formula	symmetry	system	theory	remark	result
orthorhombic cesium zinc silicide (Cs₂ZnSi)	Cmcm, no. 63	(0 1 0) surface, slab thickness = 11.6 Å	GGA-PBEsol	-	calculated electronic band gap 0.00 eV
orthorhombic Sc₄SeS₃	Cmmm, no. 65	neutral antisite S on the Se sublattice, 32-site supercell, all Δμ = 0 relative to the elemental phases	r2SCAN+SOC	doubtful: it includes the strain energy of another functional's geometry	formation energy E_f -0.54 eV